When a sheet of InSbSTe2 is calculated with GGA-PBE, the ΔHf is -0.18 eV atom⁻¹.

When SbGaN2 (P3m1) is calculated with DFT-LDA, the ΔHf is -0.12 eV atom⁻¹.

When Li2TaNbO6 (R3) is calculated with PW91, the ΔHf is -2.76 eV atom⁻¹.

We ran GGA-PBE on K2TaF4Cl2 (P4/mmm) and found that its ΔHf is -2.13 eV atom⁻¹.

We ran optB88-vdW on Pt3S2Se4 (Cm) (remark: doubtful: it includes the strain energy of another functional's geometry) and found that its ΔHf is -0.39 eV atom⁻¹.

We ran GGA-PBEsol on HfZrTi2S8 (Pmm2) and found that its ΔHf is -1.35 eV atom⁻¹.

We ran rev-vdW-DF2 on YAlBN3 (P3m1) and found that its ΔHf is -0.68 eV atom⁻¹.

When B4N3P (P-43m) is calculated with r²SCAN, the ΔHf is -0.59 eV atom⁻¹.

We ran PET-OMAD-S (machine-learned potential) on MoZr2C2N (P3m1) and found that its ΔHf is -0.88 eV atom⁻¹.

We ran PBE+U on Sr3Co2MoO9 (P63/mmc) and found that its ΔHf is -2.38 eV atom⁻¹.

When GaSb3As4 (R3m) is calculated with PET-OMat-S (machine-learned potential), the ΔHf is 0.04 eV atom⁻¹.

When NaInF4 (R-3m) is calculated with DFT-LDA, the ΔHf is -2.79 eV atom⁻¹.